Within PBEsol ΔSCF on r2SCAN+rVV10 geometries, a surface Ge atom (bonded to H and 3 Ge; level with the surface's top heavy atom; one of 12 alike) of H–Ge(110) (one Ge–H bond per top-layer atom) (remark: a 3p hole stands in for the 3d one) is found to have a Ge 3d5/2 core ionization energy (vacuum-level reference, calibrated using one measured peak) of 33.92 eV and a Ge 3d5/2 BE shift from the substrate signal of 0.20 eV.